Calculations on KTP-type rubidium titanyl arsenate with r²SCAN+SOC yield a magnitude of the valence-band spin splitting of 0.00 meV and a CB spin splitting of 0.00 meV.
With r²SCAN+SOC, we obtain for YSnF₇ (P2₁/c) a magnitude of the valence-band spin splitting of 0.00 meV, a valence-band spin-splitting constant of 0.00 eV Å, a CB spin splitting of 0.00 meV and a conduction band spin splitting parameter αc of 0.00 eV Å.
Calculations on CuIrS2 (P21/m) with r²SCAN+SOC yield a magnitude of the valence-band spin splitting of 0.00 meV, a valence-band spin-splitting constant of 0.00 eV Å, a CB spin splitting of 0.00 meV and a conduction band spin splitting parameter αc of 0.00 eV Å.
With r²SCAN+SOC, we obtain for K₃NaSn₃Se₈ (P4/nbm) a magnitude of the valence-band spin splitting of 0.00 meV, a valence-band spin-splitting constant of 0.00 eV Å, a CB spin splitting of 0.00 meV and a conduction band spin splitting parameter αc of 0.00 eV Å.
With r²SCAN+SOC, we obtain for Ba₃Ta₂Se₉ (P2₁/c) a magnitude of the valence-band spin splitting of 0.00 meV, a valence-band spin-splitting constant of 0.00 eV Å, a CB spin splitting of 0.00 meV and a conduction band spin splitting parameter αc of 0.00 eV Å.
With r²SCAN+SOC, we obtain for C12H36AlCl3O6S6 (R-3) a magnitude of the valence-band spin splitting of 0.00 meV, a valence-band spin-splitting constant of 0.00 eV Å, a CB spin splitting of 0.00 meV and a conduction band spin splitting parameter αc of 0.00 eV Å.
Calculations on Cd(SO₂)₂(AsF₆)₂ (Fdd2) with r²SCAN+SOC yield a magnitude of the valence-band spin splitting of 0.00 meV and a CB spin splitting of 0.00 meV.
Calculations on rubidium silanide (P2₁/m) with r²SCAN+SOC yield a magnitude of the valence-band spin splitting of 0.00 meV, a valence-band spin-splitting constant of 0.00 eV Å, a CB spin splitting of 0.00 meV and a conduction band spin splitting parameter αc of 0.00 eV Å.
With r²SCAN+SOC, we obtain for K₅Hf₂F₁₃ (C2/m) a magnitude of the valence-band spin splitting of 0.00 meV, a valence-band spin-splitting constant of 0.00 eV Å, a CB spin splitting of 0.00 meV and a conduction band spin splitting parameter αc of 0.00 eV Å.
With r²SCAN+SOC, we obtain for TlCaVO₄ (P2₁/m) a magnitude of the valence-band spin splitting of 0.00 meV, a valence-band spin-splitting constant of 0.00 eV Å, a CB spin splitting of 0.00 meV and a conduction band spin splitting parameter αc of 0.00 eV Å.
With r²SCAN+SOC, we obtain for Cs₂Hg₃Ge₂S₈ (P1̄) a magnitude of the valence-band spin splitting of 0.00 meV, a valence-band spin-splitting constant of 0.00 eV Å, a CB spin splitting of 0.00 meV and a conduction band spin splitting parameter αc of 0.00 eV Å.
Calculations on Ba3P4 (Fdd2) with r²SCAN+SOC yield a magnitude of the valence-band spin splitting of 1 meV and a CB spin splitting of 0.00 meV.